First-principles data

a-InGaZnO4 at a low density of 5.24 g/cm³, Ga atom (bonded to 4 O; 3.85 Å from the defect) at an O vacancy (charge +2; the missing O was bonded to 2 Ga and 1 Zn; nearest metals Zn at 2.3 Å, Ga at 2.5 Å, Ga at 2.7 Å, In at 3.3 Å and Ga at 3.8 Å) by HSE06 on r²SCAN geometries (remark: such values missed their lab check; a learned potential made the glass; includes a lasting rearrangement of the glass; the sign means little, as η is near 1) -> nuclear quadrupole coupling constant C_Q of ⁷¹Ga -13.1 MHz